Simulation summary

According to r2SCAN+rVV10, the reaction Si-C + H2S → Si-SH + H-C of one molecule with one Si-C bond in organosilicate glass (SiCOH) with 25% of the bridging O atoms replaced by CH$_{2}$ (Si$_{32}$C$_{16}$O$_{48}$H$_{32}$ supercell) (activated complex formed at one 1.84 Å bond taken as typical, where the attacked silicon bonds to 3 O and 1 C and the departing carbon to 2 H and 2 Si, making angles of 110°, 110° and 110° with the bond) (remark: the glass is a bond-switching model; other bonds change too) has a Bader charge of the attacked Si of 3.16 e, a Bader charge of the leaving C of -0.95 e, a Bader charge of the molecule's S of -0.49 e and a Bader charge of the transferred H of -0.06 e. At the r2SCAN+rVV10 level, the reaction Si-C + HBr → Si-Br + H-C of one molecule with one Si-C bond in SiCO glass without hydrogen (carbon content 9 at.%, represented by Si$_{42}$C$_{10}$O$_{64}$) (at one 1.97 Å bond picked for a low transition state, with the attacked Si bonded to 2 O and 2 C, and the leaving C to 4 Si at angles of 84°, 104° and 129° to the bond, before the molecule comes) (remark: the glass is a bond-switching model) shows a Bader charge of the attacked Si of 3.02 e and a Bader charge of the leaving C of -2.68 e. According to r2SCAN+rVV10, the reaction Si-H + HBr → Si-Br + H2 of one molecule with one Si-H bond in hydrogenated amorphous silicon carbonitride (SiCN:H) with 21% H (modelled as Si46N32C26H28) (at one 1.5 Å bond picked as typical, with the attacked Si bonded to H at 1.50, C at 1.78, C at 1.82 and C at 1.97 Å, and the leaving H to 1 Si, before the molecule comes) (remark: the glass is a bond-switching model) has a Bader charge of the attacked Si of 2.76 e and a Bader charge of the leaving H of -0.67 e. According to r2SCAN+rVV10, the reaction Si-H + HBr → Si-Br + H2 of one molecule with one Si-H bond in Si$_{40}$C$_{44}$H$_{60}$ model of a-SiC:H at 42 at% H (at one 1.48 Å bond picked as typical, with the attacked Si bonded to 1 H and 3 C, and the leaving H to 1 Si, with the molecule beside it, before it reacts) (remark: the glass is a bond-switching model) has a Bader charge of the attacked Si of 2.75 e, a Bader charge of the leaving H of -0.66 e, a Bader charge of the molecule's Br of -0.36 e and a Bader charge of the transferred H of 0.22 e. At the r2SCAN+rVV10 level, the reaction Si-CH3 + H2S → Si-SH + CH4 of one molecule with one Si-CH3 bond in organosilicate glass (SiCOH) with CH3/Si = 1/3 (Si$_{30}$C$_{10}$O$_{55}$H$_{30}$ model) (one 1.84 Å bond selected for a low-lying TS, attacked Si [3 O, 1 C], leaving C [3 H, 1 Si], angles 111°, 111°, 111° to the bond, bare, before the molecule) (remark: the glass is a bond-switching model) shows a Bader charge of the attacked Si of 3.16 e and a Bader charge of the leaving C of -0.71 e.